Calculated properties

Ru in Fm-3m, in tension along [210], other stresses relaxed
functional: DFT (r2SCAN)
distance between the Ru-Ru neighbours that the load stretches most (at 0% tensile strain): 2.676 Å
distance between the Ru-Ru neighbours that the load stretches most (at 1% tensile strain): 2.697 Å
distance between the Ru-Ru neighbours that the load stretches most (at 2.5% tensile strain): 2.728 Å
distance between the Ru-Ru neighbours that the load stretches most (at 5% tensile strain): 2.782 Å